Crystal; Space group; Case; Functional; Remark; Result
Y4C4I3Br; -; sheet; revPBE; doubtful; density of states within about 0.4 eV of the Fermi level 0.239 states/eV per atom
L21 AlNbRu2; -; -; DFT-r2SCAN; -; density of states within about 0.4 eV of the Fermi level 0.070 states/eV per atom
CrNiSe2; P-3m1; substitutional Bi impurity at the Se site, 1 in 18; DFT-PBEsol; -; "density of states within about 0.4 eV of the Fermi level 0.653 states/eV per atom; spin polarisation near the Fermi level 36.13 %; net spin moment of the cell 21.56 μB; largest spin moment on one atom 2.675 μB"
GdRu2Si2; I4/mmm; Au substituting for Ru, 25% Au; DFT-PBE; -; "density of states within about 0.4 eV of the Fermi level 0.565 states/eV per atom; spin polarisation near the Fermi level -11.25 %; net spin moment of the cell 14.03 μB; largest spin moment on one atom 6.782 μB"
HfS2Se2Ti; P-3m1; substitutional Br impurity at the S site, 25% Br; vdW-DF-cx; -; density of states within about 0.4 eV of the Fermi level 0.393 states/eV per atom
O3RuSr; Imma; substitutional K impurity at the Sr site, 1 in 6; DFT-r2SCAN; -; "density of states within about 0.4 eV of the Fermi level 0.232 states/eV per atom; spin polarisation near the Fermi level -72.63 %; net spin moment of the cell 13 μB; largest spin moment on one atom 1.181 μB"
WC-type NNb; P-6m2; -; DFT-PBEsol; -; density of states within about 0.4 eV of the Fermi level 0.133 states/eV per atom
Ni2Zr; Fd-3m; -; DFT-PBEsol; -; density of states within about 0.4 eV of the Fermi level 1.012 states/eV per atom
Sn4P3; R-3m; -; DFT-PBE; doubtful; density of states within about 0.4 eV of the Fermi level 0.311 states/eV per atom
CuZn; R-3m; -; DFT-PBEsol; -; density of states within about 0.4 eV of the Fermi level 0.274 states/eV per atom
Br3GaLa3; Pm-3m; -; DFT (LDA); -; density of states within about 0.4 eV of the Fermi level 0.306 states/eV per atom
CW2; P-31m; neutral W-site vacancy, 27-atom cell; DFT-r2SCAN; -; density of states within about 0.4 eV of the Fermi level 0.450 states/eV per atom